* V_Al–2H complex near the interface of a-Al₂O₃ on a-InGaZnO₄, 1.8 Å into the amorphous Al2O3 from interface 1: DFT-HSE06 (remark: one site in one model; not checked against measurements) binding energy relative to 2 separated H interstitials 5.2 Å deep in amorphous Al₂O₃ (positive for binding), with the Fermi level at the a-InGaZnO₄ VBM 0.72 eV